First-principles data

[LDA] ordered PbS₀.₂₅Se₀.₂₅Te₀.₅ in C2/m, no. 12 (remark: doubtful): mean electron effective mass = 0.10 m_e
[PBEsol] ordered Sn₀.₇₅Si₀.₂₅O₂ in C2/m, no. 12, +0.5% biaxial strain parallel to (001): mean electron effective mass = 0.22 m_e
[PBE] BaAl₂HfO₆ in R32, no. 155, at a pressure of 6 GPa: mean electron effective mass = 0.54 m_e
[PBEsol] Cd₂TiSnO₆ in R3, no. 146: mean electron effective mass = 0.32 m_e